HISS predicts that the Te_Si-Pt_Si associate in Si (overall spin moment 0 μB when the defect charge is +2, 1 μB when it is +1) (remark: such values missed their lab check) has a vertical emission energy if radiative (electron capture at charge +2) of 0.92 eV, a vertical photoionization energy (electron release from charge +1) of 1.23 eV, a vertical emission energy if radiative (hole capture at charge +1) of 0.19 eV and a vertical photoionization energy (hole release from charge +2) of 0.50 eV. PBEsol gives Co at the Ru/Ti coincidence interface (Ru(0001) ∥ Ti(0001)) (A = 1.01 nm² per solute, coincidence lattice of 16:13 surface meshes, azimuthal rotation 13.9°, Ti strained by 2.2% and 2.2%) (remark: the same calculation in r2SCAN missed its lab check; an idealized interface, with no sites tried inside the Ti; the conductor would break within itself first) a Rice-Wang change in the work of separation per solute atom (negative if embrittling) (solute on the Ti fracture surface) of -0.14 eV. LAK on r2SCAN geometries gives an O atom (bonded to 2 In and 2 Zn; to 2 In and 1 Zn without the defect; 3.38 Å from the defect) at an O vacancy (charge +2; the missing O was bonded to 2 In and 2 Zn; nearest metals In at 2.4 Å, In at 2.4 Å, Zn at 2.5 Å, Zn at 2.5 Å and Zn at 2.8 Å) in amorphous indium zinc oxide with an atomic In:Zn ratio of 1:2 (remark: such values missed their lab check; a learned potential made the glass; includes a lasting rearrangement of the glass) a quadrupole coupling C_Q of ¹⁷O of 1.88 MHz. PBEsol on HSE06 geometries gives the Mn_Ga-F_N associate in GaN (charge +2, spin 2, about Cs symmetry, nucleus: Mn with 3 N at 1.90 to 1.92 Å and 1 F at 2.29 Å, part of the defect and with the most spin) (remark: not checked against measurements) a quadrupole coupling eQVzz/h of ⁵⁵Mn of -79.5 MHz. HSE06 on r2SCAN geometries gives an extra Ge atom in organosilicate glass (SiCOH) with one methyl group to three Si (total charge 0, sample mean over the set of cells) (remark: not checked against measurements; the glass is a bond-switching model) a barrier to migrate 10 Å from its lowest site of 2.77 eV. harmonic transition-state theory on RPBE//rev-vdW-DF2 gives Cl loss from Al(CH3)2Cl* to give Al(CH3)2* and Cl* on the Al-terminated (100) facet of RuAl already carrying 16.7 O adatoms per nm² (1.07 nm² of surface per periodic cell) (remark: the layer has a lower arrangement that the search missed; the surface itself rearranges; counts from the reactant's rearranged layer; any barrier to entering the layer is left out; may be too fast, as any rise to the separated fragments isn't counted) a log10 of the reaction probability per collision from the gas (300 °C, if the layer doesn't block it) of 0.0. HSE06-D3(BJ)//r2SCAN+rVV10 predicts that the reaction O-H* + Co(iPr-amd)2 → O-Co(iPr-amd)* + HiPr-amd (first ligand exchange; iPr-amd = N,N'-diisopropylacetamidinato) on hydroxylated α-Al2O3(0001), with 15.3 bridging OH per nm² (1.37 nm² cell) (remark: r2SCAN+rVV10 missed its lab check on barriers; crowded by its periodic images) has an activation barrier (from the adsorbed state) of 0.55 eV, a transition-state energy (relative to the separated reactants) of -0.88 eV and a reverse barrier (from the adsorbed products) of 0.39 eV. HSE06 ΔSCF on r2SCAN+rVV10 geometries predicts that an N atom (in a molecule with no bond to the surface; bonded to 2 H and N; accepting an H bond from O) of intact adsorbed N2H4 on α-cristobalite SiO2(101) with OSiMe3 and OH coverages of 2.4 and 2.4 nm⁻² (areal coverage of 0.61 per square nanometer) (remark: not checked against measurements; one of several forms of this termination) has a core-level N 1s binding-energy shift (relative to N bonded to 2 H and N in gaseous N2H4) of -0.98 eV. PBEsol gives a single Au adatom on Pt(111) under 1.5% of biaxial compression (remark: the same calculation in r2SCAN+rVV10 missed its lab check on metal adatoms) an adsorption energy from the free atom (negative if bound) of -3.117 eV. r2SCAN+rVV10//rev-vdW-DF2 gives CH2CHCH2-precovered Mo(321) (2.7 CH2CHCH2 per nm²) with adsorbed HCO (1.11 nm² of surface per periodic cell) (remark: the same calculation in rev-vdW-DF2 missed its lab check on clean surfaces) a formation energy (against CH4(g), H2O(g) and H2(g)) of 0.48 eV and a change in adsorption energy from the clean surface (positive if weaker) of 0.27 eV. HSE06 ΔSCF on r2SCAN geometries predicts that an In atom (with a share of the trapped electrons; neighbours O at 2.08, 2.19, 2.25 and 2.64 Å; nearest metal Ga at 2.58 Å; 3.75 Å from the defect) at interstitial H (charge -1; as a hydroxyl; nearest metals Zn at 2.4 Å, Ga at 2.5 Å, Ga at 2.5 Å, Ga at 2.6 Å and Zn at 3.3 Å) in a-InGaZnO (In:Ga:Zn = 2:1:3) (remark: not checked against measurements; a learned potential made the glass; metals trap two of the electrons, and in HSE06 such forms are almost never as stable as charge +1; includes a lasting rearrangement of the glass; without the cell's charged background, about 0.2 eV higher per unit of positive charge) has a core-level In 3d binding-energy shift (relative to its element's mean in the defect-free film) of -0.36 eV. r²SCAN gives Sb_Al substitutional defect at a 90° Shockley partial with Al core in AlSb [F-43m, #216] (Burgers vector 1/6⟨112⟩, line along ⟨110⟩, glide plane (111), core structure: glide set, with the double-period reconstruction, one defect per 17.5 Å of line) (remark: this method missed its lab check in Si) a binding energy to the dislocation (positive if they attract, charge 0) of 0.55 eV. r2SCAN+rVV10 predicts that the P21/c monoclinic phase of Hf0.5Zr0.5O2 with Al dopants on 6.25% of cation sites and Ta co-dopants on 6.25% (coherent with the (001) plane of the polar phase at 0% biaxial strain, in its own most stable orientation, one SQS supercell (Hf14Zr14Al2Ta2O64)) (remark: not checked against measurements) has a mean static permittivity (at fixed strain) of 19.3, a static permittivity normal to the film (at fixed strain, with its long axis along the film's normal and its twofold axis in the film's plane) of 16.1, a mean optical permittivity of 4.75, a lowest principal static permittivity (at fixed strain) of 15.9, a middle principal static permittivity (at fixed strain) of 20.9 and a highest principal static permittivity (at fixed strain) of 21.2. rev-vdW-DF2 predicts that an ordered monolayer of the sulfonic acid C18H38O3S (R-SO3H → RSO3* + H*, R = octadecyl, H* on a surface anion) on bare wurtzite ZnO(10-10) (3.98 molecules per nm², 2 per cell) has a number of gauche bonds in the tails of 0 per cell, a mean number of bonds to the surface of 1.5 per molecule and a mean bond length from the molecule's O to the surface's Zn of 1.99 Å. r2SCAN+rVV10//rev-vdW-DF2 predicts that the reaction 5 Ti(CH3)2Cp2(g) + 6 Si2Cl6(g) + 20 H2(g) → Ti5Si3(s) + 9 SiCl4(g) + 30 C2H4(g) (remark: this method missed its lab check, putting depositions too far uphill) has an electronic reaction energy of 7.19 eV, a reaction free energy with each gas at 1 bar (200 °C) of 0.47 eV, a reaction free energy with each gas at 1 bar (300 °C) of -1.36 eV and a reaction free energy with each gas at 1 bar (400 °C) of -3.07 eV. r²SCAN predicts that Ru2Al3 [I4/mmm, #139] (Os2Al3 structure, sheared on the (010) plane in the [100] direction, all other stresses zero) has a strain energy (at 1.4% shear strain) of 1.1 meV/atom, a strain energy (at 3.5% shear strain) of 7.1 meV/atom, a strain energy (at 7% shear strain) of 28.2 meV/atom, a strain energy (at 10.5% shear strain) of 62.5 meV/atom, a strain energy (at 14% shear strain) of 108.5 meV/atom and a strain energy (at 17.5% shear strain) of 164.6 meV/atom. r²SCAN gives an O atom (bonded to 3 In and 1 Zn; 3.17 Å from the defect) at an O vacancy holding one H (charge -1; as H on metal; the missing O was bonded to 2 In and 2 Zn; nearest metals Zn at 2.1 Å, Zn at 2.2 Å, In at 2.5 Å, In at 2.5 Å and In at 3.2 Å) in amorphous In-Zn oxide (In:Zn = 2:1) (remark: such values missed their lab check; a learned potential made the glass; the structure isn't a minimum in HSE06; it may ionize in a larger cell; metals trap two of the electrons, and in HSE06 such forms are almost never as stable as charge +1; includes a lasting rearrangement of the glass) a quadrupole coupling C_Q of ¹⁷O of 2.28 MHz and a field-gradient asymmetry η of 0.51. r2SCAN ΔSCF gives the Ta_Zr-Ge_Zr associate in monoclinic ZrO2 [P2_1/c, #14] (charge +1, atom: Ge with 6 O at 1.86 to 2.17 Å, part of the defect) (remark: such values missed their lab check) a core-level Ge 2p binding-energy shift (relative to Ge on Zr's site at charge 0) of 0.16 eV, an initial-state part of the Ge 2p shift (relative to Ge on Zr's site at charge 0) of 0.16 eV and a final-state (screening) part of the Ge 2p shift (relative to Ge on Zr's site at charge 0) of 0.00 eV. r2SCAN+rVV10 predicts that the reaction H2S(g) → SH* + H* (dissociative adsorption; SH goes to the In atom and H to the P atom) at two top atoms that face each other across a trough (bare In and bare P) on pristine InP(110) (calculated in a cell of 1.47 square nanometers) has a S-In distance at the transition state (a bond that the reaction forms) of 2.61 Å, a H-P distance at the transition state (a bond that the reaction forms) of 1.70 Å, a S-H distance at the transition state (a bond that the reaction breaks) of 1.72 Å and a lower bound on the transition state's imaginary frequency of 570 cm-1. r²SCAN gives an O atom (bonded to 4 Zn; 2.71 Å from the defect) at an O vacancy holding two H (charge +2; as one H on metal and a hydroxyl; the missing O was bonded to 3 In and 1 Zn; nearest metals In at 2.2 Å, In at 2.4 Å, Zn at 2.5 Å, In at 3.1 Å and In at 3.2 Å) in amorphous In-Ga-Zn oxide (In:Ga:Zn = 1:3:6) (remark: not checked against measurements; a learned potential made the glass; without the cell's charged background, about 0.2 eV higher per unit of positive charge; with the core hole its sign may differ) an initial-state O 1s binding-energy shift (relative to its element's mean in the defect-free film) of 0.28 eV and an initial-state O 1s binding-energy shift (relative to the same atom without the defect) of 0.57 eV. HSE06 on r2SCAN geometries gives a Ga atom (bonded to 4 O; 3.68 Å from the defect) at an O vacancy (charge 0; the missing O was bonded to 2 Ga and 1 Zn; nearest metals Ga at 1.5 Å, Ga at 1.6 Å, Zn at 2.4 Å, Zn at 3.1 Å and Ga at 3.2 Å) in amorphous gallium zinc oxide with an atomic Ga:Zn ratio of 2:1 (remark: such values missed their lab check; a learned potential made the glass) a quadrupole coupling C_Q of ⁷¹Ga of -15.7 MHz. HSE06 ΔSCF predicts that an O atom (bonded to 1 Si at 1.64 Å and 2 Ga at 1.94 to 1.96 Å; 0.6 Å into the β-Ga2O3 from the interface) in a stack of amorphous-SiO2/β-Ga2O3(001) stack (remark: atoms' shifts narrowly missed their lab check; one small model of the interface) has a core-level O 1s binding-energy shift (relative to the mean line inside the β-Ga2O3) of 0.34 eV. r2SCAN+rVV10 gives the reaction O-GaEt2* + O → O-GaEt(CH2CH2)* + OH (hydrogen abstraction by a radical; following O-H* + GaEt3 → O-GaEt2* + C2H6; the grafted Ga is bonded to one O and one OH of the surface) on hydroxylated β-Ga2O3(010) with 5.8 terminal and 5.8 bridging OH/nm² (cell cross-section 1.37 nm² parallel to the surface) (remark: not checked against measurements) a reaction energy (from the separated reactants to the separated products) of -0.66 eV. HSE06 on r2SCAN geometries gives a Zn atom (bonded to 4 O; 3.81 Å from the defect) at interstitial H (charge -1; as H on metal; nearest metals Zn at 1.7 Å, Zn at 1.8 Å, Zn at 2.2 Å, Zn at 2.7 Å and Zn at 2.7 Å) in amorphous indium zinc oxide with an atomic In:Zn ratio of 1:5 (remark: such values missed their lab check; a learned potential made the glass; usually not the lowest form at this charge) a quadrupole coupling C_Q of ⁶⁷Zn of 17.6 MHz. r2SCAN+rVV10 predicts that polar orthorhombic (Pca21) Hf0.5Zr0.5O2 with Sr on 3.12% of the cation sites and W on 3.12% of the cation sites (stress-free, Hf15Zr15SrWO64 SQS supercell, one configuration) (remark: not checked against measurements) has a mean optical permittivity of 4.93. PBEsol ΔSCF on HSE06 geometries predicts that a C atom (bonded to 3 Si at 1.75 to 1.78 Å; 2.9 Å from the defect's centre; 1.0 Å into the 4H-SiC from the interface) at a C vacancy (charge 0; 2.2 Å into the 4H-SiC from the interface) in a stack of 4H-SiC(11-20)/SiO2 interface structure (remark: atoms' shifts narrowly missed their lab check; one small model of the interface; atoms move off their sites) has a core-level C 1s binding-energy shift (relative to the same atom without the defect) of -3.59 eV, an initial-state part of the C 1s shift (relative to the same atom without the defect) of -3.26 eV and a final-state (screening) part of the C 1s shift (relative to the same atom without the defect) of -0.33 eV. CCSD(T) with measured sublimation enthalpies gives the reaction Ir(hfac)(CO)2(g) + Zn(C2H5)2(g) → Ir(s) + Zn(C2H5)(hfac)(g) + C2H4(g) + 2 CO(g) + 1/2 H2(g) (hfac: hexafluoroacetylacetonate) a reaction enthalpy at 298 K of 0.58 eV. r²SCAN gives the N_Ge-B_Ge associate in Ge (overall spin moment 2 μB when the defect charge is -2, 1 μB when it is -3) (remark: one charge is never the lowest (negative U); the spin is unsure; a lower electronic state was found; it has rearranged away from the named sites; the pair isn't bound at some charges; one charge would lose its carrier to a band; such values missed their lab check) a relaxation energy (charge -2, from the geometry of charge -3) of 0.07 eV, a Huang Rhys factor (charge -2, from the geometry of charge -3) of 5.5, an effective phonon energy (charge -2, along the -2/-3 configuration coordinate) of 13 meV, an effective phonon energy (charge -3, along the -2/-3 configuration coordinate) of 13 meV and an emission width at 0 K (hole capture at charge -3) of 0.06 eV. optB88-vdW on rev-vdW-DF2 geometries gives an ordered monolayer of the thiol C6H5F9S (R-SH → RS* + ½ H2, R = 1H,1H,2H,2H-perfluorohexyl) on bare (100)-oriented TiN surface (packing density 3.74 molecules/nm², 2 per supercell) (remark: this kind of calculation missed its lab check; such changes were mostly too negative; noisy by about 0.05 eV) a change in work function on coating of 2.56 eV. HSE06-D3(BJ) on r2SCAN+rVV10 geometries predicts that a parallel bilayer of GaSe-type AlS on GaS midway between AbbA BccB and AbbA CaaC stacking (atomic planes listed from the bottom, A/B/C for anions, layers strained to share one in-plane unit cell) (remark: not checked against measurements) has an electrostatic potential step (vacuum above minus below) of 16.1 mV. HSE06 on r2SCAN geometries gives an O atom (bonded to 3 Ga; 2.87 Å from the defect) at an O vacancy (charge 0; the missing O was bonded to 3 Ga; nearest metals Ga at 1.4 Å, Ga at 1.7 Å, Ga at 2.1 Å, Ga at 3.1 Å and Ga at 3.6 Å) in amorphous In-Ga oxide (In:Ga = 1:5) (remark: such values missed their lab check; a learned potential made the glass) a quadrupole coupling C_Q of ¹⁷O of 5.79 MHz. RPBE on r2SCAN geometries predicts that Zr on Si's site in MoSi2 [I4/mmm] (remark: not checked against measurements; may not be converged with the cell's size) has a solution energy (against bulk Zr and bulk Si) of 1.92 eV.